First-principles data

Task: estimate the r²SCAN result for Y₂C (Cmcm, #63).
Answer: Drude plasma energy ħΩ_p 1.83 eV, Fermi velocity v_F (rms) 2.71 ×10⁵ m/s, resistivity–mean free path product (ρλ) 42.0 ×10⁻¹⁶ Ω m², smallest principal plasma frequency 1.38 eV, plasma frequency along the direction where it is highest 2.03 eV and resistivity × MFP along the best axis 34.1 ×10⁻¹⁶ Ω m²

Q: What does r²SCAN give for BaCaCuGe3 (Fmmm)?
A: The Drude plasma energy ħΩ_p is 1.56 eV, the Fermi velocity v_F (rms) is 3.37 ×10⁵ m/s, the resistivity–mean free path product (ρλ) is 73.4 ×10⁻¹⁶ Ω m², the smallest principal plasma frequency is 0.99 eV, the plasma frequency along the direction where it is highest is 2.23 eV and the resistivity × MFP along the best axis is 35.6 ×10⁻¹⁶ Ω m².

Task: estimate the r²SCAN result for Hf₅Ti (Imm2, #44).
Answer: Drude plasma energy ħΩ_p 3.03 eV, Fermi velocity v_F (rms) 3.29 ×10⁵ m/s, resistivity–mean free path product (ρλ) 18.9 ×10⁻¹⁶ Ω m², smallest principal plasma frequency 2.95 eV, plasma frequency along the direction where it is highest 3.07 eV and resistivity × MFP along the best axis 18.1 ×10⁻¹⁶ Ω m²

Q: What does r²SCAN give for Ti₆In₂P (P6̄2m, #189)?
A: The Drude plasma energy ħΩ_p is 1.97 eV, the Fermi velocity v_F (rms) is 2.14 ×10⁵ m/s, the resistivity–mean free path product (ρλ) is 28.9 ×10⁻¹⁶ Ω m², the smallest principal plasma frequency is 1.61 eV, the plasma frequency along the direction where it is highest is 2.55 eV and the resistivity × MFP along the best axis is 18.7 ×10⁻¹⁶ Ω m².

Q: What does r²SCAN give for Ca₂RhIr₃As₄ (P4̄m2, #115)?
A: The Drude plasma energy ħΩ_p is 3.62 eV, the Fermi velocity v_F (rms) is 4.65 ×10⁵ m/s, the resistivity–mean free path product (ρλ) is 19.2 ×10⁻¹⁶ Ω m², the smallest principal plasma frequency is 1.53 eV, the plasma frequency along the direction where it is highest is 4.30 eV and the resistivity × MFP along the best axis is 13.7 ×10⁻¹⁶ Ω m².

Q: What does r²SCAN give for V₄ZnC₃ (P6₃/mmc, #194)?
A: The Drude plasma energy ħΩ_p is 1.78 eV, the Fermi velocity v_F (rms) is 1.86 ×10⁵ m/s, the resistivity–mean free path product (ρλ) is 31.5 ×10⁻¹⁶ Ω m², the smallest principal plasma frequency is 1.23 eV, the plasma frequency along the direction where it is highest is 2.01 eV and the resistivity × MFP along the best axis is 25.2 ×10⁻¹⁶ Ω m².

Task: estimate the r²SCAN result for ZrTiNi (P4/nmm).
Answer: Drude plasma energy ħΩ_p 2.76 eV, Fermi velocity v_F (rms) 3.24 ×10⁵ m/s, resistivity–mean free path product (ρλ) 23.7 ×10⁻¹⁶ Ω m², smallest principal plasma frequency 2.56 eV, plasma frequency along the direction where it is highest 3.11 eV and resistivity × MFP along the best axis 20.1 ×10⁻¹⁶ Ω m²

Task: estimate the r²SCAN result for SrIrPdSn₂ (P4/nmm, #129).
Answer: Drude plasma energy ħΩ_p 4.15 eV, Fermi velocity v_F (rms) 5.43 ×10⁵ m/s, resistivity–mean free path product (ρλ) 16.7 ×10⁻¹⁶ Ω m², smallest principal plasma frequency 2.78 eV, plasma frequency along the direction where it is highest 4.69 eV and resistivity × MFP along the best axis 13.3 ×10⁻¹⁶ Ω m²

Task: estimate the r²SCAN result for Ti2NiAl3 (P63/mmc).
Answer: Drude plasma energy ħΩ_p 2.47 eV, Fermi velocity v_F (rms) 2.51 ×10⁵ m/s, resistivity–mean free path product (ρλ) 22.3 ×10⁻¹⁶ Ω m², smallest principal plasma frequency 2.11 eV, plasma frequency along the direction where it is highest 3.07 eV and resistivity × MFP along the best axis 15.9 ×10⁻¹⁶ Ω m²

Task: estimate the r²SCAN result for Y₂Si (C2/m, #12).
Answer: Drude plasma energy ħΩ_p 1.01 eV, Fermi velocity v_F (rms) 1.87 ×10⁵ m/s, resistivity–mean free path product (ρλ) 102 ×10⁻¹⁶ Ω m², smallest principal plasma frequency 0.95 eV, plasma frequency along the direction where it is highest 1.08 eV and resistivity × MFP along the best axis 89.3 ×10⁻¹⁶ Ω m²

Task: estimate the r²SCAN result for Y₆RhPd₂ (Immm, #71).
Answer: Drude plasma energy ħΩ_p 1.77 eV, Fermi velocity v_F (rms) 2.04 ×10⁵ m/s, resistivity–mean free path product (ρλ) 35.9 ×10⁻¹⁶ Ω m², smallest principal plasma frequency 1.55 eV, plasma frequency along the direction where it is highest 2.01 eV and resistivity × MFP along the best axis 33.4 ×10⁻¹⁶ Ω m²

Q: What does r²SCAN give for NiPt3B (R-3m)?
A: The Drude plasma energy ħΩ_p is 3.57 eV, the Fermi velocity v_F (rms) is 4.95 ×10⁵ m/s, the resistivity–mean free path product (ρλ) is 21.2 ×10⁻¹⁶ Ω m², the smallest principal plasma frequency is 3.39 eV, the plasma frequency along the direction where it is highest is 3.91 eV and the resistivity × MFP along the best axis is 18.6 ×10⁻¹⁶ Ω m².

Task: estimate the r²SCAN result for ZrIrB₄ (Pbam, #55).
Answer: Drude plasma energy ħΩ_p 3.10 eV, Fermi velocity v_F (rms) 3.22 ×10⁵ m/s, resistivity–mean free path product (ρλ) 18.8 ×10⁻¹⁶ Ω m², smallest principal plasma frequency 2.91 eV, plasma frequency along the direction where it is highest 3.33 eV and resistivity × MFP along the best axis 15.8 ×10⁻¹⁶ Ω m²

Q: What does r²SCAN give for Sm₂Cr₂Fe₁₅ (R3̄m, #166)?
A: The Drude plasma energy ħΩ_p is 2.61 eV, the Fermi velocity v_F (rms) is 2.42 ×10⁵ m/s, the resistivity–mean free path product (ρλ) is 20.7 ×10⁻¹⁶ Ω m², the smallest principal plasma frequency is 2.38 eV, the plasma frequency along the direction where it is highest is 3.02 eV and the resistivity × MFP along the best axis is 15.7 ×10⁻¹⁶ Ω m².

Q: What does r²SCAN give for Sr₂CaTaO₆ (C2/m, #12)?
A: The Drude plasma energy ħΩ_p is 0.86 eV, the Fermi velocity v_F (rms) is 0.85 ×10⁵ m/s, the resistivity–mean free path product (ρλ) is 61.8 ×10⁻¹⁶ Ω m², the smallest principal plasma frequency is 0.74 eV, the plasma frequency along the direction where it is highest is 0.98 eV and the resistivity × MFP along the best axis is 48.7 ×10⁻¹⁶ Ω m².

Q: What does r²SCAN give for TaRuGe (Ima2, #46)?
A: The Drude plasma energy ħΩ_p is 1.97 eV, the Fermi velocity v_F (rms) is 2.10 ×10⁵ m/s, the resistivity–mean free path product (ρλ) is 28.3 ×10⁻¹⁶ Ω m², the smallest principal plasma frequency is 1.45 eV, the plasma frequency along the direction where it is highest is 2.54 eV and the resistivity × MFP along the best axis is 17.4 ×10⁻¹⁶ Ω m².

Q: What does r²SCAN give for ScMgZn₁₁ (C2/m, #12)?
A: The Drude plasma energy ħΩ_p is 5.21 eV, the Fermi velocity v_F (rms) is 8.93 ×10⁵ m/s, the resistivity–mean free path product (ρλ) is 17.1 ×10⁻¹⁶ Ω m², the smallest principal plasma frequency is 4.48 eV, the plasma frequency along the direction where it is highest is 6.28 eV and the resistivity × MFP along the best axis is 12.1 ×10⁻¹⁶ Ω m².

Q: What does r2SCAN+rVV10 give for Ba₈As₂P₃ (Cmmm, #65)?
A: The Drude plasma energy ħΩ_p is 1.03 eV, the Fermi velocity v_F (rms) is 2.83 ×10⁵ m/s, the resistivity–mean free path product (ρλ) is 142 ×10⁻¹⁶ Ω m², the smallest principal plasma frequency is 0.90 eV, the plasma frequency along the direction where it is highest is 1.10 eV and the resistivity × MFP along the best axis is 124 ×10⁻¹⁶ Ω m².

Q: What does r²SCAN give for Sr₂MgAg₃As₄ (P4̄m2, #115)?
A: The Drude plasma energy ħΩ_p is 4.12 eV, the Fermi velocity v_F (rms) is 10.5 ×10⁵ m/s, the resistivity–mean free path product (ρλ) is 31.6 ×10⁻¹⁶ Ω m², the smallest principal plasma frequency is 0.39 eV, the plasma frequency along the direction where it is highest is 5.04 eV and the resistivity × MFP along the best axis is 21.1 ×10⁻¹⁶ Ω m².

Task: estimate the r²SCAN result for EuAg (Pnma).
Answer: Drude plasma energy ħΩ_p 3.03 eV, Fermi velocity v_F (rms) 3.82 ×10⁵ m/s, resistivity–mean free path product (ρλ) 23.0 ×10⁻¹⁶ Ω m², smallest principal plasma frequency 2.79 eV, plasma frequency along the direction where it is highest 3.34 eV and resistivity × MFP along the best axis 18.4 ×10⁻¹⁶ Ω m²

Task: estimate the r²SCAN result for Ba2InO4 (I4/mmm).
Answer: Drude plasma energy ħΩ_p 1.55 eV, Fermi velocity v_F (rms) 2.11 ×10⁵ m/s, resistivity–mean free path product (ρλ) 48.7 ×10⁻¹⁶ Ω m², smallest principal plasma frequency 0.89 eV, plasma frequency along the direction where it is highest 1.80 eV and resistivity × MFP along the best axis 39.6 ×10⁻¹⁶ Ω m²

Task: estimate the r²SCAN result for IrAl6Ge2 (P-62m).
Answer: Drude plasma energy ħΩ_p 5.13 eV, Fermi velocity v_F (rms) 10.1 ×10⁵ m/s, resistivity–mean free path product (ρλ) 19.7 ×10⁻¹⁶ Ω m², smallest principal plasma frequency 4.10 eV, plasma frequency along the direction where it is highest 6.72 eV and resistivity × MFP along the best axis 11.9 ×10⁻¹⁶ Ω m²

Task: estimate the r²SCAN result for ScMgB (P3̄m1, #164).
Answer: Drude plasma energy ħΩ_p 4.24 eV, Fermi velocity v_F (rms) 4.15 ×10⁵ m/s, resistivity–mean free path product (ρλ) 12.3 ×10⁻¹⁶ Ω m², smallest principal plasma frequency 2.90 eV, plasma frequency along the direction where it is highest 4.77 eV and resistivity × MFP along the best axis 9.89 ×10⁻¹⁶ Ω m²

Q: What does r²SCAN give for SrLaCu₃ (Cmcm, #63)?
A: The Drude plasma energy ħΩ_p is 3.70 eV, the Fermi velocity v_F (rms) is 4.28 ×10⁵ m/s, the resistivity–mean free path product (ρλ) is 17.3 ×10⁻¹⁶ Ω m², the smallest principal plasma frequency is 3.34 eV, the plasma frequency along the direction where it is highest is 4.28 eV and the resistivity × MFP along the best axis is 13.4 ×10⁻¹⁶ Ω m².